{"formula": "Br at the fcc Cu Σ5 (310)[001] symmetric tilt GB", "case": "one solute per 0.81 nm² of boundary area", "xc": "RPBE", "remark": "only its sign in r2SCAN was checked against measurements", "Rice-Wang change in the work of separation per solute atom (negative if embrittling) (solute at its most stable site on either fracture surface) [eV]": -3.02}
{"formula": "Ar at a Σ3(110) twist GB in bcc Mo", "case": "one solute per 0.84 nm² of boundary area", "xc": "DFT (r2SCAN)", "remark": "only its sign was checked against measurements", "Rice-Wang change in the work of separation per solute atom (negative if embrittling) (solute at its most stable site on either fracture surface) [eV]": -7.90, "change in the work of separation per area (solute at its most stable site on either fracture surface) [J/m²]": -1.50}